DFT results

We ran DFT-r2SCAN on Cu$_{5}$Zn (space group C2/m, monoclinic) and found that its plasma frequency ω$_{p}$ is 8.84 eV, its root-mean-square Fermi velocity is 11.1 ×10⁵ m/s, its λ × ρ$_{0}$ is 7.20 ×10⁻¹⁶ Ω m², its minimum plasma frequency is 8.45 eV, its ω$_{p}$,max is 9.10 eV and its ρλ product along the best axis is 6.85 ×10⁻¹⁶ Ω m². We ran DFT-r2SCAN on V$_{3}$C$_{2}$ (space group R$\bar{3}$c, rhombohedral) and found that its plasma frequency ω$_{p}$ is 3.65 eV, its root-mean-square Fermi velocity is 2.67 ×10⁵ m/s, its λ × ρ$_{0}$ is 10.6 ×10⁻¹⁶ Ω m², its minimum plasma frequency is 2.85 eV, its ω$_{p}$,max is 4.87 eV and its ρλ product along the best axis is 6.25 ×10⁻¹⁶ Ω m². When Ti$_{2}$V$_{3}$Ni (space group R$\bar{3}$m, rhombohedral) is calculated with DFT-r2SCAN, the plasma frequency ω$_{p}$ is 3.13 eV, the root-mean-square Fermi velocity is 2.47 ×10⁵ m/s, the λ × ρ$_{0}$ is 13.5 ×10⁻¹⁶ Ω m², the minimum plasma frequency is 2.62 eV, the ω$_{p}$,max is 3.36 eV and the ρλ product along the best axis is 12.1 ×10⁻¹⁶ Ω m². We ran DFT-r2SCAN on Ti3Au2In3 (space group P-62m) and found that its plasma frequency ω$_{p}$ is 2.69 eV, its root-mean-square Fermi velocity is 3.00 ×10⁵ m/s, its λ × ρ$_{0}$ is 22.8 ×10⁻¹⁶ Ω m², its minimum plasma frequency is 2.67 eV, its ω$_{p}$,max is 2.70 eV and its ρλ product along the best axis is 22.8 ×10⁻¹⁶ Ω m².